| Compound | Space group | Functional | Bulk modulus [GPa] | experiment |
|---|---|---|---|---|
| Ta2AlC | R-3m | GGA-PBEsol | 194 | Ta2AlC (MAX phase, P63/mmc): bulk modulus = 251 GPa |
| Sc2HfAg | P4/mmm | HSE | 78 | - |
| RaTe3 | #113 | r²SCAN | 25 | - |
| MnSn4 | Im-3m | HSE | 50 | - |